With PET-OMAD-S (machine-learned potential), we obtain for ZnAu2Cl4 (I-4) a highest zone-centre vibration of the computed cell of 275.3 cm⁻¹.

Calculations on CoGaK2O4 (Pm) with DFT (r2SCAN) yield a highest zone-centre vibration of the computed cell of 682.2 cm⁻¹ and a largest spin moment on one atom of 1.708 μB.

With MACE-MPA-0 (machine-learned potential), we obtain for MnRb2I4 (I4/mmm) (-2.25% biaxial strain in the (001) plane) a highest zone-centre vibration of the computed cell of 163.4 cm⁻¹, an energy relative to the unstrained cell of 4.543 meV/atom and a mean in-plane stress, positive in tension of -0.719 GPa.

With DFT-PBEsol, we obtain for BiKCsF6 (P3m1) a highest zone-centre vibration of the computed cell of 460.3 cm⁻¹.

With DFT-PBEsol, we obtain for LiHIBr (Cm) a highest zone-centre vibration of the computed cell of 1783 cm⁻¹.

With DFT-PBEsol, we obtain for RhNaRb2I5Br (Cm) a highest zone-centre vibration of the computed cell of 225.8 cm⁻¹ and an energy of mixing from Rb2NaRhBr6 and Rb2NaRhI6 in the P-3m1 structure of 1.825 meV/atom.

With MACE-MPA-0 (machine-learned potential), we obtain for Ir2In2Al (C2/m) a highest zone-centre vibration of the computed cell of 360.9 cm⁻¹.

With DFT (r2SCAN), we obtain for CdCu2GeTe2Se2 (Fmm2) a highest zone-centre vibration of the computed cell of 240.9 cm⁻¹.

With PET-OMAD-S (machine-learned potential), we obtain for NbSe (niobium monoselenide) (P-6m2) a highest zone-centre vibration of the computed cell of 259.6 cm⁻¹.

With hybrid DFT (HSE06), we obtain for MgAgGaSe2S (P1) a highest zone-centre vibration of the computed cell of 381.5 cm⁻¹ and an energy of mixing from MgAgGaSe3 and MgAgGaS3 in the Cm structure of -4.097 meV/atom.

Calculations on ZrHfSi (Ima2) with PET-MAD-S 1.6 (machine-learned potential) yield a highest zone-centre vibration of the computed cell of 321.5 cm⁻¹ and an energy of mixing from Hf2Si and Zr2Si in the I4/mcm structure of 3.860 meV/atom.

With SevenNet-0 (machine-learned potential), we obtain for Cu2TlRbI4 (I222) a highest zone-centre vibration of the computed cell of 246.2 cm⁻¹.

Calculations on Be2AgNaSb2 (C2/m) with DFT (r2SCAN) (remark: doubtful: this method may have relaxed the cell to another structure than the given one) yield a highest zone-centre vibration of the computed cell of 513.5 cm⁻¹.

With DFT-PBEsol, we obtain for Bi2Ba2O2Te3 (C2/m) a highest zone-centre vibration of the computed cell of 481.3 cm⁻¹.

With DFT (r2SCAN), we obtain for CsZnAgSe2 (Cmme) a highest zone-centre vibration of the computed cell of 238.0 cm⁻¹.

With DFT (r2SCAN), we obtain for Zn2Sn2Sb3P (C2) a highest zone-centre vibration of the computed cell of 314.1 cm⁻¹ and an energy of mixing from ZnSnP2 and ZnSnSb2 in the I-42d structure of 22.52 meV/atom.

Calculations on ordered Cd0.25Zn0.75Se0.5S0.25Te0.25 (Cm) with DFT (r2SCAN) yield a highest zone-centre vibration of the computed cell of 280.6 cm⁻¹ and an energy of mixing from CdZn3S3Te and CdZn3Se3Te in the Cm structure of 2.130 meV/atom.

Calculations on PbTlKI4 (Cm) with DFT (r2SCAN) yield a highest zone-centre vibration of the computed cell of 106.0 cm⁻¹ and an energy of mixing from Tl2PbI4 and K2PbI4 in the C2/m structure of -0.046 meV/atom.

With DFT-PBEsol, we obtain for PbMnF6 (P-1) (on the lattice of MnSnF6) a highest zone-centre vibration of the computed cell of 590.2 cm⁻¹ and a largest spin moment on one atom of 2.487 μB.

Calculations on Mo2SrSiGeC (P4mm) with MACE-MPA-0 (machine-learned potential) yield a highest zone-centre vibration of the computed cell of 569.0 cm⁻¹ and an energy of mixing from SrMo2Si2C and SrMo2Ge2C in the P4/mmm structure of -2.057 meV/atom.

Calculations on zinc-blende ZnTe with DFT-PBEsol yield a highest zone-centre vibration of the computed cell of 181.0 cm⁻¹.

Calculations on MgNiO2 (Pmmm) (-4.5% uniaxial strain along [001]) with DFT (r2SCAN) yield a highest zone-centre vibration of the computed cell of 648.9 cm⁻¹, a largest spin moment on one atom of 1.563 μB, an energy relative to the unstrained cell of 21.99 meV/atom and a uniaxial stress, positive in tension of -18.51 GPa.

Calculations on SnInAlSrO6 (R3) with r²SCAN+D3(BJ) yield a highest zone-centre vibration of the computed cell of 611.1 cm⁻¹ and an energy of mixing from SrIn2SnO6 and SrAl2SnO6 in the R-3 structure of 24.73 meV/atom.

With DFT (r2SCAN), we obtain for ordered ZnS0.5Te0.5 (I-42d) a highest zone-centre vibration of the computed cell of 296.7 cm⁻¹.

With hybrid DFT (HSE06), we obtain for AlKTe2 (I4/mcm) a highest zone-centre vibration of the computed cell of 348.9 cm⁻¹.

With GFN1-xTB (tight binding), we obtain for CdPb4Se5 (I4/m) a highest zone-centre vibration of the computed cell of 171.2 cm⁻¹.

With rVV10, we obtain for IrSeF (R3m) a highest zone-centre vibration of the computed cell of 306.9 cm⁻¹.

Calculations on HgMg2O3 (C2/m) with CAM-B3LYP+SOC yield a highest zone-centre vibration of the computed cell of 737.0 cm⁻¹.

Calculations on ordered In0.5Ga0.5BSb2 (Amm2) with PET-OMat-S (machine-learned potential) yield a highest zone-centre vibration of the computed cell of 482.5 cm⁻¹.

With hybrid DFT (HSE06), we obtain for Li3SbSe4 (I-42m) a highest zone-centre vibration of the computed cell of 348.6 cm⁻¹.

With PBEsol+D3, we obtain for HgSe (mercury(II) selenide) (P42/mnm) a highest zone-centre vibration of the computed cell of 209.9 cm⁻¹.

Calculations on Ba2AsI (R-3m) with PET-MAD-S 1.6 (machine-learned potential) yield a highest zone-centre vibration of the computed cell of 137.2 cm⁻¹.